Calculations on ZrGeTe$_3$Se (Pmn2$_1$) with r2SCAN+rVV10 yield a m$_h$* (lightest in-plane direction) of 0.75 mₑ and a maximum-to-minimum intralayer m$_h$* ratio of 1.1.

With r2SCAN+rVV10, we obtain for TiGeTe$_4$ (Cmc2$_1$) a m$_h$* (lightest in-plane direction) of 0.39 mₑ and a maximum-to-minimum intralayer m$_h$* ratio of 2.2.